First-principles data

Formula, Space group, Case, Functional, Remark, "Mean distance from O to 2 W neighbours (for the defect's O, 72-site cell, one k-point) [Å]"
2H-WSe2, P63/mmc, "O on Se's site next to a vacancy of W, 2H polytype, at the measured lattice, charge -2, C1 but nearly Cs symmetry", DFT (PBEsol), the ground state's spin is unsure, 1.951